Calculated properties

At the DD-RSH-CAM level, copper in an interstitial position in GeAsSe (Pnna, orthorhombic) shows a nearest-neighbour Cu–Se distance, charge state +1 of 2.42 Å and a nearest-neighbour Cu–Se distance, charge state -1 of 2.41 Å.

According to DD-RSH-CAM, copper substituting for arsenic in As$_{2}$Se$_{3}$ (C2/m, monoclinic) (on the 4i site with 6 Se neighbours at a mean 2.68 Å) (remark: this charge state isn't settled) has a nearest-neighbour Cu–Se distance, charge state -4 of 2.44 Å and a copper displacement from the lattice site in the -4 charge state of 0.64 Å.

According to r²SCAN+rVV10, copper substituting for tungsten in 2H-WSe$_{2}$ (P6$_{3}$/mmc, hexagonal) has a nearest-neighbour Cu–Se distance, charge state +1 of 2.34 Å, a copper displacement from the lattice site in the +1 charge state of 0.36 Å, a nearest-neighbour Cu–Se distance, charge state 0 of 2.38 Å and a copper displacement from the lattice site in the 0 charge state of 0.53 Å.